Calculated properties

1. CsBaAl2Si2 in P-3m1: r²SCAN net magnetization 0.00 μB/atom
2. demicheleite-(Cl) (BiSCl) in Pnma: vdW-DF3-opt2 net magnetization 0.00 μB/atom
3. TiMn4Cu2Sn in #38: r2SCAN+rVV10 net magnetization 1.60 μB/atom
4. SnSbAs2 in #160: r²SCAN net magnetization 0.00 μB/atom
5. LiTi3O5 in #8: r²SCAN net magnetization 0.00 μB/atom
6. FrScS2 in #15: r²SCAN net magnetization 0.00 μB/atom
7. KZrF5 in P4/mmm: HSE06 net magnetization 0.00 μB/atom
8. Mn4FeCo2 in R-3m: r²SCAN net magnetization 1.01 μB/atom
9. RbAl3Ge3 in #223: r2SCAN+rVV10 net magnetization 0.00 μB/atom
10. RaTiO3 in #28: r2SCANh net magnetization 0.00 μB/atom
11. NaYSe2 in P2/m: r²SCAN net magnetization 0.00 μB/atom
12. Nd5GeSb3 in #193: r²SCAN (remark: 4f moments left out) net magnetization 0.21 μB/atom
13. LiNiO2 (lithium nickel dioxide) in #13: r2SCAN+U net magnetization 0.00 μB/atom
14. TiNb2 in I4/mmm: PBE net magnetization 0.00 μB/atom
15. TiSnO3 in #148: HSE06 net magnetization 0.00 μB/atom
16. CsAu3O2 in #164: r²SCAN net magnetization 0.00 μB/atom
17. SmGaSb2 in #20: r²SCAN (remark: 4f moments left out) net magnetization 0.00 μB/atom
18. Sc2PdAl3 in #194: r²SCAN (remark: the magnetic order is undecided) net magnetization 0.17 μB/atom
19. (C4H8O2)(Br2) in #12: r2SCAN+D4 net magnetization 0.00 μB/atom
20. NaCd4As3 in #164: r²SCAN net magnetization 0.00 μB/atom
21. BiOF in I4mm: PBE net magnetization 0.00 μB/atom
22. α-strontium carbodiimide: r2SCAN+rVV10 net magnetization 0.00 μB/atom
23. KLuO2 in #194: r²SCAN net magnetization 0.00 μB/atom
24. Te2I in Pmmm: r2SCAN+rVV10 net magnetization 0.00 μB/atom
25. CoIr4Al5 in #166: r²SCAN net magnetization 0.00 μB/atom
26. Lu2W3O12 (lutetium tungstate) in #115: PBE net magnetization 0.00 μB/atom
27. ErIr4B4 in #13: PBE (remark: 4f moments left out) net magnetization 0.00 μB/atom
28. Rb2LaIO6 in #225: PBE net magnetization 0.00 μB/atom
29. P4S6I2 in #1: r2SCAN+D4 net magnetization 0.00 μB/atom
30. MgTeO3 in Pnma: PBE net magnetization 0.00 μB/atom
31. MnRuAs in P-62m: PBE net magnetization 1.33 μB/atom; vs lab value: saturation moment per atom = 1.3 μB (Fe2P type)
32. calcium chromite spinel: r2SCAN+rVV10 net magnetization 0.00 μB/atom